Simulation summary

Formula  Symmetry  Functional  Remark  Result
ScPdIn2  Cmcm  LDA  doubtful: it includes the strain energy of another functional's geometry  formation energy -0.60 eV/atom
Ca2HFCl2  P-4m2  r2SCAN+D3(BJ)  -  elastic constant C44 38.53 GPa; Poisson's ratio (Hill average) 0.261; longitudinal speed of sound in a polycrystal 5.852 km/s; transverse speed of sound in a polycrystal 3.330 km/s; elastic Debye temperature 432.1 K